{"formula": "CaMnSnO4", "sg": "Imma", "case": "+3% uniaxial strain along [100]", "xc": "PBE", "longest distance from Mn to its first shell of neighbours [Å]": 2.294, "mean transverse strain [%]": -1.029}
{"formula": "Fe7Mn", "sg": "Cmmm, no. 65", "case": "biaxially strained by -0.5% in the (010) plane", "xc": "PBEsol", "longest distance from Mn to its first shell of neighbours [Å]": 2.409, "strain normal to the (010) plane [%]": 0.397}
{"formula": "Fe6CoMn", "sg": "Pmm2, no. 25", "case": "under 4 GPa", "xc": "PBEsol", "longest distance from Mn to its first shell of neighbours [Å]": 2.441, "change in volume [%]": -1.210}
{"formula": "MnV3", "sg": "Cmmm, no. 65", "xc": "PBE", "longest distance from Mn to its first shell of neighbours [Å]": 2.926}
{"formula": "CoPtFeMn", "sg": "Pmmm, no. 47", "case": "biaxially strained by -1% in the (100) plane", "xc": "PBEsol", "longest distance from Mn to its first shell of neighbours [Å]": 2.562}
{"formula": "MnNaF4", "sg": "P2_1/c, no. 14", "case": "biaxially strained by +2% in the (001) plane", "xc": "PBE", "longest distance from Mn to its first shell of neighbours [Å]": 1.895, "strain normal to the (001) plane [%]": -1.518}
{"formula": "monoclinic MnSb2S4", "case": "biaxially strained by -0.75% in the (001) plane", "xc": "r²SCAN+rVV10", "longest distance from Mn to its first shell of neighbours [Å]": 2.603, "strain normal to the (001) plane [%]": 1.081}
{"formula": "Ni3Fe2Mn", "sg": "Pmma, no. 51", "case": "+0.75% uniaxial deformation along [001]", "xc": "PBE", "longest distance from Mn to its first shell of neighbours [Å]": 2.539, "mean transverse strain [%]": -0.299}
{"formula": "MnHgSSe", "sg": "Cm, no. 8", "case": "biaxially strained by +4.5% in the (001) plane", "xc": "PBEsol", "longest distance from Mn to its first shell of neighbours [Å]": 2.559, "strain normal to the (001) plane [%]": -4.122}
{"formula": "MnFeNi2P2", "sg": "Pmn21", "case": "-2% uniaxial strain along [100]", "xc": "PBE", "longest distance from Mn to its first shell of neighbours [Å]": 2.373, "mean transverse strain [%]": 0.800}
{"formula": "Rb2MnSe2", "sg": "Ibam", "case": "+2.4% biaxial strain in the (100) plane", "xc": "PBE", "longest distance from Mn to its first shell of neighbours [Å]": 2.587, "strain normal to the (100) plane [%]": -2.116}
{"formula": "AlFeMnAs", "sg": "P2_1, no. 4", "case": "+2% uniaxial deformation along [100]", "xc": "PBEsol", "longest distance from Mn to its first shell of neighbours [Å]": 2.999, "mean transverse strain [%]": -0.467}
{"formula": "Co2Fe2Mn", "sg": "Fmmm, no. 69", "case": "biaxially strained by -1% in the (001) plane", "xc": "PBE", "longest distance from Mn to its first shell of neighbours [Å]": 2.449, "strain normal to the (001) plane [%]": 0.706}
{"formula": "Ni6Pt3Fe2Mn", "sg": "Pmm2, no. 25", "xc": "PBEsol", "longest distance from Mn to its first shell of neighbours [Å]": 2.605}
{"formula": "Ni11Fe4Mn", "sg": "Cm, no. 8", "case": "biaxially strained by +2.4% in the (010) plane", "xc": "PBE", "longest distance from Mn to its first shell of neighbours [Å]": 2.635, "strain normal to the (010) plane [%]": -3.008}
{"formula": "MnCaTe2", "sg": "C2/m, no. 12", "case": "-0.75% uniaxial deformation along [010]", "xc": "PBE", "longest distance from Mn to its first shell of neighbours [Å]": 2.972, "mean transverse strain [%]": 0.208}
{"formula": "Ni3Pd3FeMn", "sg": "Amm2, no. 38", "xc": "PBE", "longest distance from Mn to its first shell of neighbours [Å]": 2.714}
{"formula": "HgMnSe2", "sg": "Cm, no. 8", "case": "+2% uniaxial deformation along [001]", "xc": "PBE", "longest distance from Mn to its first shell of neighbours [Å]": 2.578, "mean transverse strain [%]": -0.701}
{"formula": "CoMn2O3", "sg": "Immm, no. 71", "case": "biaxially strained by -2.4% in the (001) plane", "xc": "PBEsol", "longest distance from Mn to its first shell of neighbours [Å]": 2.139, "strain normal to the (001) plane [%]": 3.068}
{"formula": "Fe3Mn", "sg": "Pmm2, no. 25", "case": "biaxially strained by +1.6% in the (010) plane", "xc": "PBEsol", "longest distance from Mn to its first shell of neighbours [Å]": 2.498, "strain normal to the (010) plane [%]": -0.784}
{"formula": "Ni2FeMn", "sg": "C2/m, no. 12", "case": "-1% uniaxial deformation along [100]", "xc": "PBE", "remark": "not the ground state", "longest distance from Mn to its first shell of neighbours [Å]": 2.519, "mean transverse strain [%]": 0.184}
{"formula": "Fe2Mn", "sg": "C2/m, no. 12", "case": "-2.25% uniaxial deformation along [100]", "xc": "PBEsol", "remark": "doubtful", "longest distance from Mn to its first shell of neighbours [Å]": 2.449, "mean transverse strain [%]": 0.416}